PtNi₃Si₄ (space group Pm), V_Ni⁰ defect (site 2 of 3), periodic cell with 32 atoms; GGA-PBE; density of states within about 0.4 eV of the Fermi energy 0.301 states/eV per atom